Calculated properties

With LDA, we obtain for MnFeSb [P-62m] a net magnetic moment of 1.59 μB per atom.

Calculations on the (11-20) face of GeSiCSn [R3m] (3.8 Å film) with PBEsol (remark: doubtful: it includes the strain energy of another functional's geometry) yield a surface energy of 0.96 J/m².

Calculations on a (100)-cut slab of GaSb (about 11 Å thick) with rev-vdW-DF2 yield a work function of 4.53 eV.

Calculations on NbW2CrP2 [P4mm] with r2SCAN yield a density of states within about 0.2 eV of the Fermi level of 0.466 states/eV per atom.

With PBEsol, we obtain for Ir3Rh [C2/m] a density of states within about 0.2 eV of the Fermi level of 0.963 states/eV per atom and a mean Fermi velocity of 5.692 10⁵ m/s.

With r2SCAN, we obtain for ScGaAl2O6 [R3] a shear modulus (Hill average) of 111.8 GPa, a Young's modulus (Hill average) of 287.7 GPa, an elastic constant C11 of 408.4 GPa, an elastic constant C12 of 173.9 GPa, an elastic constant C13 of 123.2 GPa and an elastic constant C33 of 368.7 GPa.

Calculations on In_Al (site 1 of 4) in CuAl7 [C2/m] (1 in 21) with PET-MAD-S 1.6 (machine-learned potential) yield a substitution energy of 0.81 eV.

With r2SCAN, we obtain for neutral V_Si (site 1 of 4) in ZrTiSi4 [Amm2] (30-atom cell) a density of states within about 0.4 eV of the Fermi level of 0.280 states/eV per atom.

With PET-OMat-S (machine-learned potential), we obtain for Ir3Te5Se [Cm] a volume of 23.9 Å³ per atom.

With PET-OMat-S (machine-learned potential), we obtain for Ag3NbO4 [C2/c] (remark: doubtful: it relaxed to a cell whose proportions differ from the given one's by over 8%) a bulk modulus of 45 GPa.

With PBE, we obtain for the (110) face of PbBi [P4/mmm] (10.0 Å film) a mean distance to the nearest neighbour of 3.392 Å, a distance between the film's outermost nuclei of 7.320 Å and a shortest distance between two atoms of 3.345 Å.

Calculations on a neutral Se vacancy in ZrSSe [Imma] (24-atom cell, from the pure elements) with PBE yield a formation energy of 2.43 eV.

With r2SCAN, we obtain for the (100) face of TiSiGe [Fdd2] (4.9 Å film) a work function of 4.75 eV.

Calculations on the (110) face of InAlSb2 [I-42d] (6.7 Å film) with revPBE+D3(BJ) (remark: doubtful: it includes the strain energy of another functional's geometry) yield a surface energy of 0.78 J/m².

With MACE-MPA-0+D3(BJ) (machine-learned potential), we obtain for In2Sc2Cd2O7N [Cm] (close pair) an interaction energy of the pair (negative for attraction) of -0.855 eV.

With PBEsol, we obtain for Ge3Sb2Se3Te3 [Cm] a volume of 27.0 Å³ per atom.

Calculations on the (010) face of IrTe2 [C2/m] (4.0 Å film) with PBE (remark: doubtful: it includes the strain energy of another functional's geometry) yield a surface energy of 0.78 J/m².

With PBEsol, we obtain for WGeSi [Amm2] a density of states within about 0.4 eV of the Fermi level of 0.200 states/eV per atom.

Calculations on Ca3ZnO4 [P-43m] with r2SCAN yield a mean electron effective mass of 0.39 electron masses.

Calculations on neutral Sn_i in HfSn3S8 [Cm] (24-atom cell) with r2SCAN+D3(BJ) yield a largest shift of a host atom of 0.446 Å.

With PET-OMAD-S (machine-learned potential), we obtain for Ti2ZrCN2 [I4/mmm] (remark: without LO-TO splitting) a highest zone-center phonon frequency of 681 cm⁻¹.

With vdW-DF2, we obtain for Mo2ReS3Se3 [Cm] a density of states within about 0.2 eV of the Fermi level of 0.574 states/eV per atom.

With PBEsol, we obtain for a free-standing 2D crystal of Si3AsP2 an energy of mixing from SiP and SiAs as such sheets of 4.475 meV/atom.

With PBEsol, we obtain for the (100) face of Sc4InN5 [C2/m] (18.4 Å film) a surface energy of 3.32 J/m².